| Crystal | Theory | Nearest-neighbour distance to Cu at the foot of the step [Å] | Bader charge at the step's foot [e] | Absolute value of the Hirshfeld magnetic moment at the step's foot [Bohr magnetons] |
|---|---|---|---|---|
| a single Bi adatom at a close-packed step of Cu(100) | r²SCAN+rVV10 | 2.67 | 0.07 | 0.00 |